Task: estimate the RPBE ΔSCF on r2SCAN+rVV10 geometries result for a C atom (bonded to H, 2 C and Co, and to 2 Mo of the surface) of intact adsorbed CoCp2 on bare Mo(110) (coverage 0.89 per nm²) (remark: not checked against measurements; partly dissociated, with a bond stretched by over 18%).
Answer: XPS chemical shift of C 1s vs. C bonded to 4 H in CH₄(g) (adsorbate-free surface work function added) -1.52 eV

Task: estimate the PBEsol ΔSCF on r2SCAN+rVV10 geometries result for a C atom (in C2H3O2; bonded to 3 H and C) of reacted acetic acid (split into C2H3O2 (on In and Zn) and H (on O)) on bare amorphous InGaZnO4 (coverage 0.86 per nm²) (remark: not checked against measurements; one small patch, and a learned potential made the glass; other products may be lower).
Answer: C 1s core-level shift with respect to C bound to 3 H and another C in gaseous AcOH -0.52 eV

Task: estimate the PBEsol ΔSCF on r2SCAN+rVV10 geometries result for a C atom (bonded to 3 C and Ru) of intact adsorbed Ru(EtCp)2 on clean RuAl(110) (θ = 1.00 nm⁻²) (remark: not checked against measurements; partly dissociated, with a bond stretched by over 18%; at best metastable, as a reacted form is lower).
Answer: core-level C 1s binding-energy shift (relative to C bonded to 3 C and Ru in gaseous Ru(EtCp)2, after adding the adsorbate-free surface's work function) -0.57 eV

Task: estimate the RPBE ΔSCF on r2SCAN+rVV10 geometries result for a C atom (bonded to 2 H, N and C; C-N 1.48 Å, C-C 1.54 Å) of intact adsorbed trimethyl(pyrrolidino)silane on O-precovered Ru(0001) (0.25 ML, hcp sites, 2×2) (θ = 0.99 nm⁻²) (remark: not checked against measurements; the hole is probably overscreened in this small cell).
Answer: core-level C 1s binding-energy shift (relative to C bonded to 2 H, N and C in gaseous SiMe3(NC4H8), after adding the adsorbate-free surface's work function) -0.41 eV

Task: estimate the r2SCAN ΔSCF on r2SCAN+rVV10 geometries result for a C atom (bonded to 3 H and C) of intact adsorbed EtCOOH on amorphous Al₂O₃ with 7.2 OH groups/nm² (θ = 0.90 nm⁻²) (remark: not checked against measurements; one small patch, and a learned potential made the glass; the surface is metastable, as it has a lower form).
Answer: core-level C 1s binding-energy shift (relative to C bonded to 3 H and C in gaseous EtCOOH) -0.38 eV, initial-state part of the C 1s shift (relative to C bonded to 3 H and C in gaseous EtCOOH) 0.42 eV and final-state (screening) part of the C 1s shift (relative to C bonded to 3 H and C in gaseous EtCOOH) -0.80 eV

Q: What does PBEsol ΔSCF on r2SCAN+rVV10 geometries give for a C atom (bonded to H and 2 C, and to Cu of the surface) of intact adsorbed hexafluoroacetylacetone (enol) on clean Cu(111) (θ = 1.14 nm⁻²) (remark: not checked against measurements)?
A: The core-level C 1s binding-energy shift (relative to C bonded to H and 2 C in gaseous Hhfac, after adding the adsorbate-free surface's work function) is -2.59 eV.

Q: What does PBEsol ΔSCF on r2SCAN+rVV10 geometries give for a C atom (in C4H13N2Si; bonded to 3 H and N; one of 4 alike) of reacted SiH(NMe2)3 (split into C4H13N2Si (on Al and N) and C2H6N (on Al)) on clean AlN(101̄0) (θ = 1.08 nm⁻²) (remark: not checked against measurements; other products may be lower)?
A: The E_B(C 1s) − E_B(C 1s, C bonded to 3 H and N in gas-phase SiH(NMe2)3) is -0.25 eV.

Q: What does HSE06 ΔSCF on r2SCAN+rVV10 geometries give for a C atom (in C7H5CoO2; bonded to O and Co, and to O of the surface) of reacted CoCp(CO)2 (inserted into a surface Si-O bond) on dried a-SiO₂ slab with a free OH coverage of 1.4 nm⁻² and strained Si exposed at the surface (θ = 0.69 nm⁻²) (remark: not checked against measurements; one small patch, and a learned potential made the glass; the surface is metastable, as it has a lower form; other products may be lower)?
A: The core-level C 1s binding-energy shift (relative to C bonded to O and Co in gaseous CoCp(CO)2) is 0.57 eV.

Q: What does r2SCAN ΔSCF on r2SCAN+rVV10 geometries give for a C atom (in C6H17HfN2O; bonded to 2 H, N and C; one of 2 alike) of the adsorbed product of the step O-Hf(NEtMe)3* + H2O → O-Hf(NEtMe)2(OH)* + HNEtMe (earlier: Hf(NEtMe)4 binds at O-H and loses NEtMe as HNEtMe) on hydroxylated monoclinic HfO2(-111), with 2.3 terminal OH and 2.3 bridging OH per nm² (coverage 0.76 per nm²) (remark: not checked against measurements; the product may have lower forms)?
A: The C 1s chemical shift referenced to the carbon atom bonded to 2 H, N and C in the free tetrakis(ethylmethylamido)hafnium molecule is -0.07 eV, the initial-state part of the C 1s shift (relative to C bonded to 2 H, N and C in gaseous Hf(NEtMe)4) is 0.65 eV and the final-state (screening) part of the C 1s shift (relative to C bonded to 2 H, N and C in gaseous Hf(NEtMe)4) is -0.72 eV.

Task: estimate the PBEsol ΔSCF on r2SCAN geometries result for Si-site Nb in 4H-silicon carbide (4H polytype, charge +1, on the Si site with 4 C at 1.88 to 1.89 Å, atom: C with 4 Si at 1.90 to 1.93 Å, 3.0 Å from the defect) (remark: such values missed their lab check).
Answer: carbon 1s core-electron binding energy minus its value at the same site in the defect-free lattice 0.56 eV and C 1s BE shift referenced to the mean over C sites in the pristine host 0.59 eV

Q: What does HSE06 ΔSCF on r2SCAN+rVV10 geometries give for a C atom (in C2H6Pt; bonded to 3 H and Pt; one of 2 alike) of reacted Pt(MeCp)Me3 (split into C8H13Pt (on Si) and CH3 (on Si)) on Si(100)-p(2×2) (clean, buckled dimers) (θ = 0.85 nm⁻²) (remark: not checked against measurements; other products may be lower)?
A: The core-level C 1s binding-energy shift (relative to C bonded to 3 H and Pt in gaseous Pt(MeCp)Me3) is -0.57 eV.

Task: estimate the r2SCAN ΔSCF on r2SCAN+rVV10 geometries result for a C atom (bonded to H and 2 O) of intact adsorbed HCOOH on bare anatase TiO2(101) (coverage 0.86 per nm²) (remark: not checked against measurements; less sure, as electrons probably drifted into a level that the hole pulls down).
Answer: C 1s core-level binding energy shift ΔE_B referenced to C coordinated by H and 2 O in the free HCOOH molecule -0.79 eV and final-state (screening) part of the C 1s shift (relative to C bonded to H and 2 O in gaseous HCOOH) -1.96 eV

Q: What does PBEsol ΔSCF on r2SCAN+rVV10 geometries give for a C atom (in C2H6Al; bonded to 3 H and Al; one of 2 alike) of reacted AlMe3 (split into C2H6Al (on Ge) and CH3 (on Si)) on Si₀.₅Ge₀.₅(100)-2×1 with 1 ML of H (one on every dimer atom) (θ = 0.82 nm⁻²) (remark: not checked against measurements; one random arrangement of the alloy; other products may be lower)?
A: The C 1s binding energy shift relative to C bonded to 3 H and Al in gas-phase trimethylaluminum is -1.37 eV.

Task: estimate the RPBE ΔSCF on r2SCAN+rVV10 geometries result for a C atom (bonded to 3 H and N; one of 6 alike) of intact adsorbed SiH(NMe2)3 on bare NiAl(110) (coverage 1.08 per nm²) (remark: not checked against measurements; at best metastable, as a reacted form is lower; the hole is probably overscreened in this small cell).
Answer: C 1s CLS (ref.: C bonded to 3 H and N in SiH(NMe2)3 gas, WF of adsorbate-free surface added) -0.21 eV

Task: estimate the RPBE ΔSCF on r2SCAN+rVV10 geometries result for a C atom (bonded to H, C and N, and to Ir of the surface; one of 2 alike) of intact adsorbed pyrrole on bare Ir(111) (coverage 0.98 per nm²) (remark: not checked against measurements).
Answer: core-level C 1s binding-energy shift (relative to C bonded to H, N and C in gaseous pyrrole, after adding the adsorbate-free surface's work function) 0.10 eV

Q: What does r2SCAN ΔSCF on r2SCAN+rVV10 geometries give for a C atom (bonded to 2 C and O, and to Ta of the surface) of intact adsorbed hexafluoroacetylacetone (enol) on structurally distorted (100)-oriented cubic TaN with a bare surface (θ = 0.65 nm⁻²) (remark: not checked against measurements; the thin slab distorts; the surface is metastable, as it has a lower form; the slab is probably too thin, so it may be 0.4 eV off)?
A: The core-level C 1s binding-energy shift (relative to C bonded to O and 2 C in gaseous Hhfac, 1.31, 1.36 and 1.52 Å from its heavy neighbours, after adding the adsorbate-free surface's work function) is -4.65 eV, the initial-state part of the C 1s shift (relative to C bonded to O and 2 C in gaseous Hhfac, 1.31, 1.36 and 1.52 Å from its heavy neighbours, after adding the adsorbate-free surface's work function) is -2.18 eV and the final-state (screening) part of the C 1s shift (relative to C bonded to O and 2 C in gaseous Hhfac, 1.31, 1.36 and 1.52 Å from its heavy neighbours, after adding the adsorbate-free surface's work function) is -2.47 eV.

Q: What does r2SCAN ΔSCF on r2SCAN+rVV10 geometries give for a C atom (bonded to 3 H and N; 2.0 Å above the adsorbate-free surface's top heavy atom) of intact adsorbed SiMe3(NMe2) on clean β-Si₃N₄(0001) surface (θ = 0.67 nm⁻²) (remark: not checked against measurements; the surface is metastable, as it has a lower form; at best metastable, as a reacted form is lower)?
A: The C 1s BE shift referenced to C attached to 3 H and one N in TMSDMA vapor is 0.25 eV, the C 1s XPS binding energy shift due to initial-state effects, relative to C attached to 3 H and N in N-(trimethylsilyl)dimethylamine (TMSDMA) vapor is 1.55 eV and the final-state contribution to the C 1s core-level shift relative to C bonded to 3 H and N in gas-phase SiMe3(NMe2) is -1.30 eV.

Q: What does HSE06 ΔSCF give for a C atom (bonded to 1 C at 1.57 Å and 3 Si at 1.92 to 1.95 Å; 1.6 Å from the defect's centre; 1.3 Å into the 4H-SiC from the interface at the Si face (0001) of 4H-SiC) at a C dangling bond (backed by three C, a C on a Si site of the top layer) (charge 0; spin moment 1 μB; 1.1 Å into the 4H-SiC from the interface at the Si face (0001) of 4H-SiC) in a stack of polar-face SiO₂/4H-SiC interface model 4 (remark: atoms' shifts narrowly missed their lab check; one small model of the interface; the mean of any spin-split line)?
A: The C 1s BE shift vs. the same atom without the defect is 0.13 eV.

Q: What does r2SCAN ΔSCF on r2SCAN+rVV10 geometries give for a C atom (in C4F3; bonded to F and 2 C, and to W of the surface) of reacted hexafluorobutadiene (split into 3 × F (on W) and C4F3 (on W)) on clean W(110) (θ = 0.88 nm⁻²) (remark: not checked against measurements; other products may be lower)?
A: The core-level C 1s binding-energy shift (relative to C bonded to 2 C and F in gaseous C4F6, after adding the adsorbate-free surface's work function) is -3.02 eV, the initial-state part of the C 1s shift (relative to C bonded to 2 C and F in gaseous C4F6, after adding the adsorbate-free surface's work function) is 0.38 eV and the final-state (screening) part of the C 1s shift (relative to C bonded to 2 C and F in gaseous C4F6, after adding the adsorbate-free surface's work function) is -3.40 eV.

Task: estimate the HSE06 ΔSCF on r2SCAN geometries result for a N substitutional neighboring a C substitutional in diamond-cubic germanium (Fd3̄m, #227) (at the measured lattice, charge -1, atom: C with 3 Ge at 1.94 Å, part of the defect) (remark: such values missed their lab check; one k-point can split like atoms by about 0.3 eV).
Answer: C 1s BE shift referenced to the carbon-on-germanium defect with charge 0 -1.93 eV

Q: What does RPBE ΔSCF on r2SCAN+rVV10 geometries give for a C atom (bonded to H, 2 C and Hf; one of 2 alike) of intact adsorbed HfCp(NMe2)3 on clean C54-TiSi₂(001) (θ = 0.64 nm⁻²) (remark: not checked against measurements; the thin slab distorts; the surface is metastable, as it has a lower form; partly dissociated, with a bond stretched by over 18%)?
A: The core-level C 1s binding-energy shift (relative to C bonded to H, 2 C and Hf in gaseous HfCp(NMe2)3, after adding the adsorbate-free surface's work function) is -1.84 eV.

Q: What does r2SCAN ΔSCF on r2SCAN+rVV10 geometries give for a C atom (bonded to 4 Si of the surface) of reacted CF (split into C (on Si) and F (on Si)) on CoSi₂(111) (bare, Si-Co-Si termination) (θ = 0.91 nm⁻²) (remark: not checked against measurements; other products may be lower)?
A: The XPS chemical shift of C 1s vs. C bonded to 4 H in CH₄(g) (adsorbate-free surface work function added) is -2.98 eV, the initial-state (IS) shift of the C 1s core-electron binding energy from that of C attached to 4 H in gaseous CH₄, corrected by adding the adsorbate-free surface's work function is 2.06 eV and the screening contribution to the C 1s binding energy shift with respect to C bound to 4 H in gaseous CH₄, with the work function of the adsorbate-free surface added is -5.04 eV.

Q: What does r2SCAN ΔSCF on r2SCAN+rVV10 geometries give for a C atom (in C8H13Pt; bonded to 3 H and Pt; C-Pt 2.06 Å) of reacted Pt(MeCp)Me3 (split into C8H13Pt (on Si) and CH3 (on Si)) on pristine NiSi(010) in the Pnma setting with b as the smallest lattice parameter (θ = 0.89 nm⁻²) (remark: not checked against measurements; the thin slab distorts; the surface is metastable, as it has a lower form; other products may be lower)?
A: The C 1s core-electron binding energy shift ΔCEBE relative to C with 3 H and Pt as bonded neighbours in Pt(MeCp)Me3 vapour, after adding the work function of the surface without the adsorbate is -0.48 eV, the initial-state part of the C 1s shift (relative to C bonded to 3 H and Pt in gaseous Pt(MeCp)Me3, after adding the adsorbate-free surface's work function) is 1.59 eV and the final-state (screening) part of the C 1s shift (relative to C bonded to 3 H and Pt in gaseous Pt(MeCp)Me3, after adding the adsorbate-free surface's work function) is -2.07 eV.

Q: What does HSE06 ΔSCF on r2SCAN+rVV10 geometries give for a C atom (in C5HF6O2; bonded to 3 F and C; C-F 1.31 to 1.42 Å, C-C 1.57 Å) of reacted hexafluoroacetylacetone (enol) (split into C5HF6O2 (on Ga and O) and H (on O)) on clean β-Ga₂O₃(010) surface (θ = 0.73 nm⁻²) (remark: not checked against measurements; the surface is metastable, as it has a lower form; other products may be lower; less sure, as electrons probably drifted into a level that the hole pulls down)?
A: The chemical shift of the carbon 1s binding energy relative to carbon bound to 3 F and C in Hhfac vapour, with its heavy neighbours 1.34, 1.34, 1.34 and 1.52 Å away is -0.87 eV.